Simulation summary

With MACE-MPA-0 (machine-learned potential), we obtain for tetragonal Co8 Nb3 Ti1 in P-4m2, No. 115 (under biaxial strain of -0.5% in the (001) plane) a volume per atom of 12.7 Å³ per atom.

Calculations on rhombohedral Ge3 N8 Si3 in R3, No. 146 (under biaxial strain of -1.2% in the (10-10) plane) with MACE-MPA-0 (machine-learned potential) yield a volume per atom of 10.6 Å³ per atom.

Calculations on LaFePtSn2 in I-4m2 with MACE-MPA-0 (machine-learned potential) yield a volume per atom of 22.6 Å³ per atom.

With r²SCAN+D3(BJ), we obtain for tetragonal Br4 Pb1 Sr1 in P4/nmm, No. 129 a volume per atom of 31.9 Å³ per atom.